| Compound | Space group | Case | Functional | Result |
|---|---|---|---|---|
| tetragonal Hf₂V₆O₁₉ | I4/m | - | HSE06 hybrid DFT | cell volume per atom 17.6 Å³ per atom |
| triclinic Ca₈La₈CuFe₈Ta₇O₄₈ | P1 | - | r2SCAN+U | cell volume per atom 12.4 Å³ per atom |
| CuSiO3 | Pmma | (001) surface | r2SCAN+U+rVV10 | γ_surf 0.33 J/m^2 |
| trigonal PbAs₂O₆ | P-31m | - | HSE06 hybrid DFT | theoretical smallest direct gap 4.24 eV; bandgap calculated with spin–orbit coupling (SOC) 3.67 eV |
| orthorhombic CsZr₄In₂Ga₂ (010) | Cmmm | - | r2SCAN meta-GGA | work function Φ 1.92 eV |
| monoclinic Bi₂RhIrSe₂ | P2₁ | - | r2SCAN+rVV10 | cell volume per atom 21.0 Å³ per atom |
| trigonal KBa₂BiI₂ | P-3m1 | - | r2SCAN+rVV10 | incompressibility 19 GPa |
| hexagonal CsLi₃Ba₄As₃ (0001) | P-6m2 | - | r2SCAN+rVV10 | work function Φ 1.83 eV |